First-principles data

Co3CuNi4 (P4/mmm) by r²SCAN => enthalpy of formation 0.00 eV atom⁻¹
Hg4Mg4SSe6Te (Cm) by MACE-MPA-0 (machine-learned potential) => enthalpy of formation -0.70 eV atom⁻¹
Pb2ZrSnO6 (Pmm2) by HSE => enthalpy of formation -1.96 eV atom⁻¹
CHfN2Nb3 (Imm2) by GGA-PBEsol => enthalpy of formation -1.13 eV atom⁻¹
Be7CdS5Se3 (P3m1) by r²SCAN => enthalpy of formation -1.00 eV atom⁻¹
Ni3Zn (I4/mmm) by vdW-DF (remark: doubtful: it includes the strain energy of another functional's geometry) => enthalpy of formation -0.12 eV atom⁻¹
GeSi7Sn4 (P3m1) by LAK (remark: doubtful: it includes the strain energy of another functional's geometry) => enthalpy of formation 0.24 eV atom⁻¹
Ag2MgSe4Sn (I-42m) by SCAN (remark: doubtful: it includes the strain energy of another functional's geometry) => enthalpy of formation -0.53 eV atom⁻¹
Co4FeNi3 (Pmm2) by AM05 (remark: doubtful: it includes the strain energy of another functional's geometry) => enthalpy of formation 0.01 eV atom⁻¹
GePb4Si7 (P3m1) by LDA (remark: doubtful: it includes the strain energy of another functional's geometry) => enthalpy of formation 0.35 eV atom⁻¹
CaLu3Se4 (Cmmm) by SevenNet-0 (machine-learned potential) => enthalpy of formation -1.70 eV atom⁻¹
AgHg2InSe2S2 (P1) by PET-OMAD-S (machine-learned potential) => enthalpy of formation -0.29 eV atom⁻¹
calcium magnesium oxide (Pmmn) by optB88-vdW => enthalpy of formation -3.20 eV atom⁻¹
In3Pt4Y2 (P-3m1) by GGA-PBEsol (remark: doubtful: it relaxed to a cell whose proportions differ from the given one's by over 8%) => enthalpy of formation -0.78 eV atom⁻¹
Mg2SrUO6 (R-3) by GGA-PBEsol => enthalpy of formation -2.92 eV atom⁻¹
KCdCO3Cl (P-6m2) by r²SCAN => enthalpy of formation -1.65 eV atom⁻¹
Ca2Ge3O8 (C2/m) by TM (remark: doubtful: it includes the strain energy of another functional's geometry) => enthalpy of formation -2.30 eV atom⁻¹
Al2C3MgNb6 (Cm), Cm-type order, 33% pairs of dissimilar atoms by r²SCAN => enthalpy of formation -0.53 eV atom⁻¹
Zr2Si3C5 (I-4m2) by r²SCAN => enthalpy of formation -0.20 eV atom⁻¹
Cr2Si2Sm (I4/mmm) by MACE-MPA-0 (machine-learned potential) => enthalpy of formation -0.40 eV atom⁻¹
Ge7Nb10 (P-31m) by LDA (remark: doubtful: it includes the strain energy of another functional's geometry) => enthalpy of formation -0.50 eV atom⁻¹
BiLi2O6Ta (R3) by r²SCAN => enthalpy of formation -2.16 eV atom⁻¹
PbSrAsSbO6 (F-43m) by GGA-PBEsol => enthalpy of formation -1.62 eV atom⁻¹
FeMnNi2 (Pmm2) by MACE-MPA-0 (machine-learned potential) => enthalpy of formation -0.05 eV atom⁻¹
AgIr (Pm-3m) by revTPSS (remark: doubtful: it includes the strain energy of another functional's geometry) => enthalpy of formation 0.80 eV atom⁻¹
Bi2O10S3 (C2/c) by PBEsol+D3(BJ) (remark: doubtful: it includes the strain energy of another functional's geometry) => enthalpy of formation -1.42 eV atom⁻¹
Ta2TiSiC4 (P3m1) by r²SCAN => enthalpy of formation -0.18 eV atom⁻¹
AlGeTa4 (I422) by PET-OMAD-S (machine-learned potential) => enthalpy of formation -0.29 eV atom⁻¹
Al3Ga5N8 (R3m) by GGA-PBEsol => enthalpy of formation -0.94 eV atom⁻¹
AsSbTe3 (C2/m) by rVV10 => enthalpy of formation -0.04 eV atom⁻¹
BaFeSO6 (P312) by rSCAN (remark: doubtful: it includes the strain energy of another functional's geometry) => enthalpy of formation -1.74 eV atom⁻¹
In2NSb (P3m1) by SevenNet-l3i5 (machine-learned potential) => enthalpy of formation 0.19 eV atom⁻¹